Calculated properties

We ran LAK ΔSCF on r2SCAN geometries on the metal atom (of those within 4 Å) whose 1s level changes most at interstitial H (charge +1) in amorphous indium gallium zinc oxide with an atomic ratio of In:Ga:Zn = 2:3:1 (remark: not checked against measurements; a learned potential made the glass; some sites include a lasting rearrangement of the glass) and found that its scatter (1σ) of the core-level Ga 2p binding-energy shift (over 20 sites where that is Ga) is 0.24 eV.

We ran LAK ΔSCF on r2SCAN geometries on the nearest metal to an H on metal at an O vacancy holding one H (charge -1; with two electrons trapped on metals) in InGaZnO4 (amorphous, quench rate = 3 K/ps) (remark: not checked against measurements; a learned potential made the glass; most sites may ionize in a larger cell; some sites include a lasting rearrangement of the glass; most sites are probably less stable than at charge +1) and found that its scatter (1σ) of the core-level Ga 2p binding-energy shift (over 7 sites where that is Ga) is 0.29 eV.